Relaxed structures from a DFT study of Se on As's site at the Ga core of the 30° Shockley partial in GaAs (F-43m)

They can include metastable forms and reference structures, such as a clean host or a free molecule. Learned potentials proposed many of the starting structures, and made any amorphous part.

The defect in the dipole's cell (As287Ga288Se, charge +1), relaxed in r2SCAN:
576
Lattice="21.4436 -19.6645 0.9696 20.3312 19.6645 -0.8532 0 0 16.0337" pbc="T T T"
As 12.494 9.408 -0.361
Ga 28.718 10.225 -0.292
As 17.196 6.133 -0.184
Ga 19.515 6.942 -0.152
Ga 26.454 6.94 -0.211
As 19.487 9.395 -0.164
As 26.424 9.389 -0.208
Ga 14.829 10.216 -0.234
Ga 21.801 10.209 -0.159
As 14.855 12.677 -0.206
Ga 24.111 13.48 -0.151
Ga 17.261 3.683 -0.119
Ga 24.214 3.668 -0.101
As 24.153 6.12 -0.15
As 21.803 12.663 -0.122
Ga 17.186 13.487 -0.132
As 24.137 15.932 -0.075
Ga 22.025 0.397 0.044
As 17.251 15.943 -0.046
Ga 19.582 16.777 -0.019
As 12.971 -0.456 0.142
Ga 15.216 0.415 0.052
Ga 26.861 -2.863 0.236
Ga 12.989 -2.916 0.287
As 29.295 -6.938 0.401
As 31.642 -3.587 0.394
Ga 10.73 -6.302 0.467
Ga 31.623 -6.07 0.495
As 10.758 -3.895 0.476
As 8.394 -7.009 0.599
Ga 6.099 -2.9 0.72
Ga 33.996 -2.809 0.861
As 6.14 -0.427 0.86
Ga 3.902 0.443 0.967
As 41.225 -0.424 1.1
Ga 38.936 0.41 1.16
As 4.221 2.884 1.204
As 34.161 -0.361 1.281
Ga 6.582 3.687 1.267
As 6.638 6.144 1.369
Ga 34.506 3.738 1.504
As 34.534 6.182 1.512
Ga 8.983 6.929 1.557
Ga 29.863 7.024 1.592
Ga 11.329 10.253 1.617
As 11.428 2.809 1.682
As 32.198 3.001 1.658
As 13.69 6.131 1.721
As 29.897 9.447 1.703
As 9.583 -0.622 1.765
Ga 13.744 3.675 1.797
Ga 27.671 3.666 1.836
As 27.614 6.125 1.799
Ga 16.017 6.947 1.805
As 16 9.403 1.784
As 22.957 9.39 1.842
Ga 18.324 10.214 1.838
Ga 25.262 10.207 1.801
As 25.26 12.656 1.835
As 18.433 2.857 1.91
As 25.377 2.852 1.908
Ga 20.744 3.67 1.919
As 20.678 6.123 1.861
Ga 22.987 6.938 1.851
As 18.339 12.67 1.874
Ga 20.657 13.488 1.893
As 23.218 -0.422 2.047
As 30.043 -0.41 1.952
Ga 25.518 0.397 2.007
As 20.709 15.943 1.977
Ga 23.024 16.775 1.958
As 16.278 -0.415 2.113
Ga 11.767 0.396 2.075
Ga 18.576 0.408 2.069
As 18.733 -16.789 2.207
Ga 21.046 -15.957 2.175
As 21.044 -3.686 2.19
Ga 16.412 -2.867 2.216
Ga 23.357 -2.873 2.191
As 21.108 -13.502 2.25
Ga 16.515 -12.662 2.31
Ga 23.43 -12.684 2.261
As 16.506 -10.216 2.332
As 23.452 -10.228 2.289
Ga 18.819 -9.402 2.29
Ga 25.777 -9.415 2.332
As 18.792 -6.951 2.273
As 25.769 -6.958 2.306
Ga 14.161 -6.154 2.35
Ga 21.105 -6.138 2.257
As 14.118 -3.703 2.306
As 28.053 -3.68 2.285
Ga 30.374 -2.827 2.322
Ga 28.095 -6.138 2.378
Ga 9.556 -3.01 2.408
Ga 32.168 0.653 2.377
As 30.45 -10.259 2.484
Ga 11.884 -9.431 2.451
As 11.863 -6.994 2.494
As 32.793 -6.934 2.535
Ga 7.23 -6.199 2.614
As 7.251 -3.756 2.67
Ga 7.494 0.414 2.747
Ga 35.134 -6.15 2.756
As 35.19 -3.69 2.842
Ga 37.547 -2.892 2.937
As 2.833 -0.425 2.976
Ga 0.549 0.42 3.036
As 37.792 -0.437 3.147
Ga 35.51 0.359 3.245
As 7.797 2.827 3.259
As 35.626 2.852 3.459
Ga 10.17 3.587 3.608
As 10.164 6.072 3.594
Ga 33.488 7.024 3.551
As 12.494 9.406 3.649
Ga 31.085 3.756 3.688
Se 31.053 6.269 3.683
Ga 12.493 6.931 3.699
Ga 28.718 10.232 3.719
As 14.927 2.854 3.845
As 28.821 2.861 3.84
As 17.189 6.126 3.825
Ga 26.448 6.96 3.799
As 19.488 9.394 3.844
As 26.422 9.405 3.798
Ga 14.826 10.221 3.776
As 14.846 12.684 3.805
As 21.916 2.852 3.933
Ga 17.253 3.672 3.894
Ga 24.216 3.668 3.907
As 24.154 6.123 3.853
Ga 19.51 6.94 3.858
Ga 21.803 10.212 3.851
As 21.814 12.668 3.885
Ga 17.178 13.488 3.881
Ga 24.126 13.489 3.857
As 24.18 15.947 3.93
Ga 22.061 0.4 4.042
Ga 28.914 0.366 3.979
As 17.234 15.944 3.974
Ga 19.561 16.775 3.995
As 19.767 -0.419 4.063
As 26.626 -0.423 4.056
Ga 15.058 0.411 4.087
As 22.185 -16.783 4.173
Ga 17.589 -15.964 4.23
Ga 24.515 -15.953 4.184
As 17.578 -3.69 4.217
As 24.532 -3.692 4.22
Ga 19.881 -2.87 4.185
As 12.733 -0.436 4.198
As 17.644 -13.505 4.298
As 24.585 -13.498 4.268
Ga 19.957 -12.68 4.263
Ga 26.918 -12.685 4.332
As 19.969 -10.225 4.291
Ga 15.362 -9.408 4.349
Ga 22.287 -9.41 4.289
As 15.328 -6.963 4.34
As 22.268 -6.956 4.27
Ga 17.636 -6.141 4.279
Ga 24.59 -6.146 4.295
Ga 12.942 -2.883 4.299
Ga 26.85 -2.87 4.254
As 13.042 -10.225 4.435
As 26.952 -10.224 4.351
As 29.299 -6.934 4.408
As 31.66 -3.585 4.399
Ga 29.286 -9.408 4.46
Ga 10.671 -6.139 4.487
Ga 31.63 -6.07 4.501
As 10.638 -3.662 4.5
As 8.383 -6.99 4.604
Ga 6.168 -2.902 4.722
As 6.416 -0.439 4.817
Ga 34.038 -2.847 4.854
Ga 4.09 0.416 4.939
Ga 32.252 0.651 4.862
As 41.153 -0.425 5.129
Ga 38.866 0.413 5.203
As 4.249 2.873 5.202
As 34.376 -0.428 5.275
Ga 6.598 3.676 5.261
As 6.648 6.138 5.365
Ga 34.528 3.743 5.482
As 34.536 6.185 5.558
Ga 8.988 6.929 5.558
Ga 11.328 10.255 5.625
As 11.386 2.786 5.714
As 32.238 2.984 5.655
As 13.677 6.114 5.734
As 29.892 9.455 5.708
Ga 13.724 3.651 5.815
Ga 27.662 3.669 5.841
As 27.594 6.127 5.795
Ga 16.009 6.937 5.813
Ga 29.843 7.037 5.808
As 15.996 9.395 5.79
Ga 18.322 10.209 5.845
Ga 25.259 10.203 5.818
As 30.243 -0.352 5.949
As 18.438 2.857 5.915
As 25.369 2.851 5.919
Ga 20.748 3.67 5.927
As 20.68 6.122 5.868
Ga 22.989 6.936 5.858
As 22.955 9.387 5.851
As 25.254 12.649 5.85
As 18.341 12.665 5.879
Ga 20.66 13.487 5.897
Ga 18.594 0.408 6.04
Ga 25.48 0.395 6.049
As 20.716 15.943 5.975
Ga 23.031 16.781 5.952
As 16.303 -0.421 6.06
As 23.191 -0.426 6.075
As 18.719 -16.787 6.222
Ga 21.036 -15.955 6.187
As 21.041 -3.688 6.204
Ga 16.413 -2.872 6.21
Ga 23.352 -2.876 6.204
As 21.103 -13.5 6.261
Ga 16.515 -12.66 6.316
Ga 23.424 -12.676 6.271
As 16.507 -10.214 6.348
As 23.453 -10.221 6.297
Ga 18.819 -9.402 6.301
Ga 25.78 -9.407 6.343
As 18.79 -6.951 6.287
As 25.777 -6.949 6.314
Ga 14.165 -6.159 6.346
Ga 21.103 -6.14 6.269
As 14.12 -3.708 6.284
As 28.076 -3.66 6.289
Ga 30.403 -2.79 6.319
Ga 11.626 0.385 6.271
As 11.866 -7 6.437
Ga 28.106 -6.124 6.384
As 30.452 -10.259 6.49
Ga 11.884 -9.436 6.453
As 32.79 -6.933 6.546
Ga 7.223 -6.212 6.635
Ga 9.523 -3.008 6.625
As 7.225 -3.774 6.716
Ga 35.129 -6.147 6.776
As 35.175 -3.687 6.878
As 2.871 -0.417 6.915
Ga 7.35 0.434 6.947
Ga 37.526 -2.879 6.958
Ga 0.581 0.421 6.992
As 37.705 -0.418 7.202
As 9.517 -0.615 7.255
Ga 35.411 0.441 7.336
As 7.759 2.853 7.288
As 35.603 2.901 7.484
Ga 10.149 3.604 7.631
As 10.155 6.083 7.605
Ga 33.378 7.01 7.578
Ga 31.074 3.718 7.689
As 31.082 6.173 7.692
Ga 12.489 6.934 7.708
As 12.494 9.407 7.656
Ga 28.715 10.226 7.74
As 28.808 2.878 7.846
As 17.196 6.133 7.833
Ga 26.447 6.941 7.824
As 26.421 9.389 7.808
Ga 14.829 10.216 7.783
As 14.855 12.677 7.81
Ga 28.996 0.43 7.915
As 21.911 2.849 7.944
As 14.949 2.853 7.851
Ga 17.261 3.683 7.898
Ga 24.214 3.667 7.921
As 24.147 6.12 7.864
Ga 19.515 6.942 7.866
As 19.487 9.395 7.853
Ga 21.801 10.209 7.86
As 21.803 12.662 7.895
Ga 17.186 13.488 7.885
Ga 24.111 13.48 7.868
As 24.136 15.932 7.942
As 26.697 -0.415 8.033
As 17.251 15.944 7.971
Ga 19.581 16.778 7.998
As 19.724 -0.416 8.081
Ga 15.216 0.415 8.069
Ga 22.025 0.397 8.062
As 22.193 -16.784 8.172
Ga 17.584 -15.959 8.247
Ga 24.523 -15.956 8.182
As 17.563 -3.684 8.228
As 24.541 -3.687 8.226
Ga 19.868 -2.867 8.194
As 12.97 -0.456 8.158
As 17.638 -13.501 8.31
As 24.588 -13.501 8.268
Ga 19.952 -12.68 8.273
Ga 26.923 -12.696 8.333
As 19.971 -10.225 8.3
Ga 22.289 -9.408 8.299
As 22.274 -6.954 8.279
Ga 17.624 -6.136 8.29
Ga 24.594 -6.142 8.302
Ga 12.989 -2.916 8.304
Ga 26.861 -2.864 8.254
As 26.953 -10.232 8.357
Ga 15.347 -9.404 8.362
As 15.315 -6.955 8.352
As 29.295 -6.938 8.418
As 31.643 -3.587 8.411
As 13.034 -10.212 8.453
Ga 29.285 -9.412 8.467
Ga 10.73 -6.303 8.488
Ga 31.623 -6.07 8.511
As 10.758 -3.895 8.493
As 8.393 -7.008 8.611
Ga 6.099 -2.901 8.738
Ga 33.999 -2.81 8.878
As 6.14 -0.428 8.877
Ga 3.902 0.442 8.984
As 41.223 -0.423 9.116
Ga 38.934 0.411 9.177
As 4.22 2.884 9.221
As 34.162 -0.366 9.297
Ga 6.582 3.686 9.284
As 6.637 6.143 9.386
Ga 34.49 3.747 9.523
As 34.53 6.189 9.554
Ga 8.982 6.929 9.573
Ga 11.328 10.253 9.634
As 11.428 2.809 9.699
As 32.192 2.992 9.695
As 13.69 6.131 9.738
Ga 29.898 7.002 9.701
As 29.892 9.438 9.714
As 9.583 -0.622 9.781
Ga 13.744 3.675 9.814
As 27.618 6.132 9.81
Ga 16.018 6.947 9.822
As 16 9.403 9.801
Ga 25.265 10.204 9.824
As 18.433 2.857 9.926
As 25.378 2.852 9.927
Ga 20.744 3.67 9.936
Ga 27.671 3.675 9.872
As 20.679 6.123 9.878
Ga 22.989 6.937 9.871
As 22.959 9.389 9.859
Ga 18.324 10.214 9.855
As 18.338 12.67 9.892
As 25.261 12.654 9.852
Ga 20.657 13.488 9.911
As 30.042 -0.413 9.972
Ga 25.517 0.398 10.026
As 20.709 15.943 9.994
Ga 23.024 16.775 9.976
As 16.278 -0.415 10.13
As 23.218 -0.423 10.064
Ga 11.767 0.396 10.091
Ga 18.576 0.409 10.086
As 18.731 -16.789 10.226
Ga 21.043 -15.957 10.192
As 21.044 -3.686 10.207
Ga 16.412 -2.866 10.233
Ga 23.356 -2.873 10.209
As 21.106 -13.502 10.267
Ga 16.503 -12.664 10.329
Ga 23.427 -12.684 10.277
As 23.451 -10.228 10.305
Ga 18.817 -9.402 10.307
Ga 25.776 -9.416 10.349
As 18.792 -6.951 10.29
As 25.768 -6.959 10.323
Ga 21.105 -6.138 10.274
As 14.118 -3.702 10.323
As 28.052 -3.682 10.302
Ga 30.372 -2.828 10.338
As 16.506 -10.216 10.352
Ga 14.159 -6.154 10.369
Ga 28.094 -6.139 10.395
Ga 9.556 -3.01 10.425
Ga 32.169 0.648 10.393
As 30.45 -10.259 10.5
Ga 11.876 -9.433 10.489
As 11.863 -6.994 10.513
As 32.793 -6.935 10.552
Ga 7.232 -6.201 10.633
As 7.252 -3.758 10.686
Ga 35.134 -6.151 10.773
Ga 7.494 0.414 10.763
As 35.19 -3.693 10.86
Ga 37.546 -2.891 10.954
As 2.832 -0.425 10.993
Ga 0.548 0.42 11.053
As 37.79 -0.436 11.164
Ga 35.508 0.363 11.262
As 7.797 2.826 11.276
As 35.617 2.856 11.476
Ga 10.171 3.586 11.625
As 10.164 6.071 11.611
Ga 33.379 6.995 11.576
Ga 31.078 3.842 11.707
As 31.052 6.258 11.698
Ga 12.493 6.931 11.716
As 12.494 9.406 11.666
Ga 28.731 10.228 11.737
As 17.191 6.126 11.843
Ga 26.458 6.951 11.818
As 26.43 9.4 11.815
Ga 14.826 10.221 11.793
As 14.846 12.684 11.823
As 14.928 2.855 11.862
As 21.915 2.852 11.95
As 28.839 2.856 11.858
Ga 17.254 3.672 11.911
Ga 24.215 3.669 11.925
As 24.157 6.123 11.871
Ga 19.512 6.94 11.876
As 19.489 9.394 11.861
Ga 21.805 10.211 11.868
As 21.816 12.667 11.902
Ga 17.177 13.489 11.898
Ga 24.128 13.488 11.875
As 24.181 15.946 11.947
Ga 28.91 0.373 11.995
As 17.233 15.944 11.991
Ga 19.561 16.775 12.012
As 19.767 -0.418 12.08
As 26.625 -0.426 12.073
Ga 15.058 0.411 12.104
Ga 22.061 0.401 12.059
As 22.184 -16.783 12.19
Ga 17.579 -15.963 12.248
Ga 24.514 -15.953 12.201
As 17.579 -3.688 12.234
As 24.531 -3.694 12.237
Ga 19.881 -2.869 12.201
As 12.734 -0.435 12.215
As 17.641 -13.504 12.314
As 24.584 -13.498 12.285
Ga 19.953 -12.682 12.28
Ga 26.917 -12.686 12.348
As 19.968 -10.226 12.308
Ga 22.286 -9.41 12.306
As 22.267 -6.957 12.287
Ga 17.635 -6.139 12.296
Ga 24.588 -6.147 12.311
Ga 12.942 -2.882 12.316
Ga 26.848 -2.871 12.27
As 26.951 -10.225 12.367
Ga 15.354 -9.406 12.367
As 15.331 -6.96 12.357
As 29.299 -6.935 12.425
As 31.659 -3.586 12.416
As 13.053 -10.237 12.454
Ga 29.286 -9.409 12.477
Ga 10.67 -6.137 12.504
Ga 31.629 -6.07 12.517
As 10.638 -3.66 12.517
As 8.384 -6.992 12.621
Ga 6.169 -2.904 12.739
As 6.416 -0.44 12.834
Ga 34.039 -2.849 12.87
Ga 32.254 0.643 12.878
Ga 4.09 0.416 12.955
As 41.152 -0.424 13.146
Ga 38.865 0.414 13.22
As 4.249 2.872 13.219
As 34.379 -0.433 13.292
Ga 6.597 3.676 13.277
As 6.647 6.137 13.382
Ga 34.512 3.752 13.499
As 34.538 6.194 13.555
Ga 8.987 6.929 13.575
Ga 11.328 10.255 13.642
As 11.386 2.786 13.731
As 32.229 2.972 13.652
Ga 29.894 7.011 13.72
As 29.891 9.444 13.731
Ga 13.724 3.651 13.832
Ga 27.663 3.679 13.839
As 13.678 6.114 13.751
As 27.615 6.136 13.814
Ga 16.009 6.937 13.83
As 15.997 9.395 13.807
Ga 25.265 10.2 13.83
As 18.438 2.857 13.932
As 25.371 2.852 13.934
Ga 20.748 3.671 13.943
As 20.683 6.123 13.886
Ga 22.993 6.936 13.875
As 22.959 9.387 13.868
Ga 18.323 10.209 13.861
As 25.256 12.647 13.867
As 18.342 12.665 13.895
Ga 20.66 13.487 13.913
As 30.241 -0.356 13.962
As 20.717 15.943 13.991
Ga 23.032 16.781 13.968
As 16.304 -0.42 14.077
As 23.192 -0.425 14.091
Ga 18.595 0.408 14.057
Ga 25.481 0.397 14.063
As 18.717 -16.786 14.237
Ga 21.034 -15.955 14.204
As 21.041 -3.687 14.221
Ga 16.413 -2.871 14.226
Ga 23.352 -2.875 14.221
As 21.102 -13.5 14.277
Ga 16.509 -12.662 14.333
Ga 23.424 -12.676 14.288
As 23.452 -10.221 14.314
Ga 18.818 -9.401 14.317
As 18.79 -6.95 14.304
As 25.777 -6.95 14.331
Ga 21.103 -6.139 14.286
As 14.121 -3.707 14.301
As 28.075 -3.662 14.305
Ga 30.401 -2.79 14.335
Ga 11.626 0.385 14.288
As 16.508 -10.214 14.362
Ga 25.779 -9.408 14.36
Ga 14.164 -6.157 14.361
Ga 28.105 -6.125 14.401
As 30.451 -10.26 14.506
Ga 11.876 -9.436 14.451
As 11.867 -6.998 14.452
As 32.79 -6.933 14.563
Ga 9.523 -3.007 14.642
Ga 7.226 -6.214 14.652
As 7.226 -3.775 14.734
Ga 35.129 -6.148 14.794
As 35.174 -3.688 14.896
As 2.871 -0.417 14.931
Ga 37.525 -2.879 14.975
Ga 0.581 0.421 15.009
Ga 7.35 0.434 14.964
As 37.706 -0.419 15.22
As 9.517 -0.615 15.272
Ga 35.412 0.441 15.349
As 7.759 2.853 15.304
As 35.604 2.9 15.493
Ga 10.149 3.604 15.647
As 10.155 6.083 15.622
Ga 33.379 7.01 15.568
Ga 31.075 3.718 15.678
As 31.082 6.173 15.684
Ga 12.489 6.934 15.725
As 28.808 2.877 15.849
Ga 28.997 0.43 15.926
As 14.949 2.853 15.868
As 26.698 -0.414 16.049
As 21.912 2.85 15.961
As 19.724 -0.416 16.098
As 22.194 -16.784 16.188
Ga 24.523 -15.955 16.199
As 17.563 -3.684 16.244
As 24.542 -3.686 16.243
Ga 19.868 -2.867 16.211
Ga 17.585 -15.959 16.263
As 17.641 -13.501 16.324
As 24.589 -13.501 16.284
Ga 19.955 -12.679 16.291
As 19.972 -10.224 16.317
Ga 22.289 -9.408 16.316
As 22.274 -6.954 16.295
Ga 17.624 -6.136 16.305
Ga 24.595 -6.141 16.318
Ga 26.924 -12.696 16.35
As 26.953 -10.232 16.374
Ga 15.348 -9.403 16.372
As 15.316 -6.955 16.367
As 13.034 -10.212 16.455
Ga 29.285 -9.412 16.484
